Simulation summary

r2SCAN meta-GGA gives the (001) facet of AlPd5Ge (space group No. 123) (a half-occupied layer of Ge termination above 2 Pd) a tensile surface stress averaged over directions of 0.1 N/m. r2SCAN meta-GGA predicts that the (100) surface of Nb3P (space group I-4) (ending in Nb over P and Nb) has a tensile surface stress averaged over directions of 3.6 N/m. r2SCAN meta-GGA gives the (001) facet of orthorhombic NiTiSi (Ni termination above Si) a tensile surface stress averaged over directions of 1.7 N/m. r2SCAN meta-GGA predicts that the (103) facet of Al4GaCuSe8 (space group No. 111) (a half-occupied layer of CuGa termination above 2 Se) has a tensile surface stress averaged over directions of 0.1 N/m. r2SCAN meta-GGA gives the (10-2) facet of Ag2F5 (space group No. 2) (F termination above F and F) a tensile surface stress averaged over directions of 0.5 N/m. r2SCAN meta-GGA gives the (010) facet of SnMnSb2O8 (space group No. 65) (2 O termination above MnSnSb2O4) a tensile surface stress averaged over directions of 1.6 N/m. r2SCAN+rVV10 gives the (011) surface of OsBr4 (space group Pbca) (ending in Br over Br, OsBr3 and OsBr3) a tensile surface stress averaged over directions of 0.0 N/m. r2SCAN meta-GGA gives the (100) facet of CuPSe (space group No. 62) (Se termination above Cu) a tensile surface stress averaged over directions of 0.3 N/m. r2SCAN meta-GGA gives the (0001) facet of trigonal samarium trihydride (3 H termination above H) (remark: 4f levels left out) a tensile surface stress averaged over directions of 1.1 N/m. r2SCAN meta-GGA predicts that the (102) facet of Co5Si (space group No. 59) (Co5Si termination above Co5Si) has a tensile surface stress averaged over directions of 3.7 N/m. r2SCAN meta-GGA gives the (110) facet of L12 Rh3Sc (a half-occupied layer of Rh termination above ScRh) a tensile surface stress averaged over directions of 1.9 N/m. r2SCAN meta-GGA gives the (20-1) facet of Ti4ZrN (space group No. 15) (a half-occupied layer of N termination above ZrTi4) a tensile surface stress averaged over directions of 0.9 N/m. r2SCAN meta-GGA predicts that the (101) facet of Co2CaGe2 (space group No. 139) (Ge termination above Co) has a tensile surface stress averaged over directions of 0.2 N/m. r2SCAN meta-GGA predicts that the (100) surface of Mo4Co2C (space group Fd-3m) (ending in half a plane of Mo over Mo) has a tensile surface stress averaged over directions of 1.1 N/m. r2SCAN meta-GGA gives the (100) facet of Pt2ErSi2 (space group No. 129) (Pt2ErSi2 termination above Pt2ErSi2) a tensile surface stress averaged over directions of 2.9 N/m. r2SCAN+rVV10 predicts that the (100) surface of BaSr3Ir (space group P21) (ending in 2 Sr over Ir) has a tensile surface stress averaged over directions of 0.3 N/m.